Compound  Space group  Theory  Remark  Maximum zone-center phonon frequency (no LO-TO splitting) [cm⁻¹]
Ge₂SeTe  R3̄m, rhombohedral  PBEsol  without LO-TO splitting  174
Cs2GeF2Cl4  I4/mmm  r²SCAN  without LO-TO splitting  594